Computed values

Formula, Space group, Case, Theory, Result
La2C2Te, C2/c, -, r²SCAN, density 5.94 g/cm³; energy above competing phases 15 meV/atom; cohesive energy 6.06 eV/atom; states at Fermi level 0.17 per eV per atom
As2Te5, "Fdd2, No. 43", -, r2SCAN+rVV10, density 5.15 g/cm³; energy above competing phases 113 meV/atom; cohesive energy 2.55 eV/atom
Ta2Ni3Ga, P63/mmc, (20-23) surface, r²SCAN, surface energy 2.57 J/m²
SrLi2Cl4, "I-42d, No. 122", -, the RPA on the volume (on r2SCAN's orbitals), volume by the RPA 22.62 Å³ per atom
BeNa2F4, "P21/c, No. 14", -, "diffusion Monte Carlo on cohesion (with LDA's fixed nodes, against r2SCAN)", correction by diffusion Monte Carlo to the cohesive energy -0.02 eV per atom
PtLiH3, "Cmcm, No. 63", -, r²SCAN, formation energy -0.30 eV per atom
CdAg2SiSe4, "I-42m, No. 121", -, r2SCAN+rVV10, shear modulus 13 GPa; Young's modulus 36 GPa
InNi2Y, "Pmma, No. 51", -, r2SCAN+rVV10, density 7.66 g/cm³; energy above competing phases -7 meV/atom; cohesive energy 4.67 eV/atom; states at Fermi level 0.68 per eV per atom
AlTa2C MAX phase, "P63/mmc, No. 194", -, r²SCAN, logarithmic mean energy of the phonons that couple in r2SCAN 22.1 meV; product of λ and the phonons' mean square energy in r2SCAN 433 meV²
MnSiB, "P21/m, No. 11", -, r²SCAN, formation energy -0.22 eV per atom
PrSn2, Cmmm, (131) surface, r2SCAN+rVV10, surface energy 0.93 J/m²
BaBe2P2, I4/mmm, -, LAK, density 3.91 g/cm³; energy above competing phases -145 meV/atom
InMg2, "P-62m, No. 189", -, r²SCAN, bulk modulus 46 GPa
Zn2Ir3Si, "P-3m1, No. 164", -, r²SCAN, density 15.43 g/cm³; energy above competing phases 10 meV/atom; cohesive energy 5.28 eV/atom; states at Fermi level 0.17 per eV per atom
K2MgBr4, Cmmm, -, AFQMC on cohesion (against r2SCAN+rVV10), correction by AFQMC to the cohesive energy -0.04 eV per atom
Mn2Pd5Sn, Pbam, -, r²SCAN, bulk modulus 150 GPa
MgAl2SiN4, Pmn21, -, the RPA on formation and cohesion (on r2SCAN's orbitals), formation energy by the RPA -1.46 eV per atom; cohesive energy by the RPA 5.38 eV per atom
Ni3Zn, I4/mmm, -, r²SCAN, largest atomic moment 0.72 μB; magnetisation 0.41 T; size of the spin polarisation at Fermi level 62 %; lead of parallel spins over the best other order 33.7 meV per magnetic atom
tetragonal spinel Mn2CuO4, -, -, r²SCAN, largest atomic moment 2.98 μB; magnetisation 0.00 T; size of the spin polarisation at Fermi level 0.00 %; lead of parallel spins over the best other order -8 meV per magnetic atom
CaGeTe2, "R-3m, No. 166", -, r2SCAN+rVV10, density 5.19 g/cm³; energy above competing phases 101 meV/atom; cohesive energy 3.72 eV/atom
La2ZnGa3, Fmmm, (110) surface, r²SCAN, surface energy 1.08 J/m²
Ga4SnSb2Se, I-42m, start: r²SCAN, "G0W0's levels and their symmetry (from r2SCAN, with HSE06's spin-orbit coupling)", margin of the class by G0W0 0.48 eV; inversion energy by G0W0 (negative if inverted) 0.48 eV
As2Te2S, R-3m, -, diffusion Monte Carlo on cohesion (with LDA's fixed nodes), cohesive energy by diffusion Monte Carlo 2.66 eV per atom
SrRb2Cl4, "Pbam, No. 55", -, r²SCAN, formation energy -2.50 eV per atom